DFT results

formula  symmetry  lab value  functional  largest atomic moment [μB]  magnetisation [T]  size of the spin polarisation at Fermi level [%]  lead of parallel spins over the best other order [meV per magnetic atom]
ZrMnSb  P4/nmm  -  r2SCAN meta-GGA  3.61  0.00  0.00  -13
MnGaGe  Immm  MnGaGe (Cu2Sb type, P4/nmm): ordered moment 1.66 μB (for Mn, M(I) site); MnGaGe (P4/nmm): saturation magnetisation 0.417 T (293 K)  r2SCAN meta-GGA  3.30  0.00  0.00  -106